DFT results

[r2SCAN+rVV10] AsSr (No. 166): density = 4.41 g/cm³, cohesive energy = 3.76 eV/atom, states at Fermi level = 0.195 per eV per atom
[r2SCAN+rVV10] Cs2HeI6Pd (No. 225): density = 5.02 g/cm³, energy above competing phases = 18 meV/atom, cohesive energy = 2.30 eV/atom
[DFT (r2SCAN)] O6Sn2Ti (No. 8): density = 5.72 g/cm³, energy above competing phases = 87 meV/atom, cohesive energy = 5.41 eV/atom
[r2SCAN+rVV10] S2TlY (No. 166): density = 5.76 g/cm³, energy above competing phases = -38 meV/atom, cohesive energy = 4.95 eV/atom